According to HSE06+SOC, Li₂ZnSn [Fm3̄m] has a undoped Seebeck coefficient (300 K) of 1 μV/K, a undoped Seebeck coefficient (600 K) of 3 μV/K and a undoped Seebeck coefficient (900 K) of 5 μV/K.